Calculated properties

transition-state theory on r2SCAN+rVV10 gives the reaction Si2H6(g) → SiH3* + SiH3* (dissociative adsorption; SiH3 goes to the Si adatom and SiH3 to the Si rest atom) at an adatom and the nearest rest atom (bare Si and bare Si) on clean silicon (111) surface with a 2×2 array of adatoms (1.54 nm² cell) (remark: this method missed its lab check on barriers) a log10 of the number of barrier crossings per second per free site from the gas at 1 Torr, 400 °C of 0.8, a log10 of the number of barrier crossings per second per free site from the gas at 1 Torr, 600 °C of 1.2, a log10 of the number of barrier crossings per second per free site from the gas at 1 Torr, 800 °C of 1.5, a log10 of the number of barrier crossings per second per free site from the gas at 1 Torr, 1000 °C of 1.7, a log₁₀ of the first-order rate constant for reaction from the adsorbed state, in s⁻¹, at 400 °C of 8.0 and a log₁₀ of the first-order rate constant for reaction from the adsorbed state, in s⁻¹, at 600 °C of 8.8.

transition-state theory on ωB97M-V//r2SCAN+rVV10 predicts that the reaction O-InMe2* + H2O → O-InMe(OH)* + CH4 (co-reactant's ligand exchange; following O-H* + InMe3 → O-InMe2* + CH4; the grafted In is bonded to one O and one OH of the surface) on hydroxylated (101) surface of α-cristobalite SiO2, 4.9 OH nm⁻², all single silanols (1.63 nm² cell) (remark: r2SCAN+rVV10 missed its lab check on barriers) has a log10 of the number of barrier crossings per second per free site from the gas at 1 Torr, 100 °C of -5.1, a log10 of the number of barrier crossings per second per free site from the gas at 1 Torr, 200 °C of -3.6, a log10 of the number of barrier crossings per second per free site from the gas at 1 Torr, 300 °C of -2.6, a log10 of the number of barrier crossings per second per free site from the gas at 1 Torr, 400 °C of -1.8, a log₁₀ of the first-order rate constant for reaction from the adsorbed state, in s⁻¹, at 100 °C of -2.5 and a log₁₀ of the first-order rate constant for reaction from the adsorbed state, in s⁻¹, at 200 °C of 0.8.